compound, system, method, remark, Q_Bader of Ir (ground state) [e], "Bader charge on Ir in the core-hole state, including the charge of the hole [e]"
clean Ir(111) surface, "surface Ir atom (bonded to 9 Ir, and to F of the adsorbate; level with the adsorbate-free surface's top heavy atom; one of 2 alike) beside reacted NF3 (split into FN (on Ir) and 2 × F (on Ir)), at a coverage of 0.98/nm²", r2SCAN on r2SCAN+rVV10 geometries, other products may be lower, 0.32, 0.13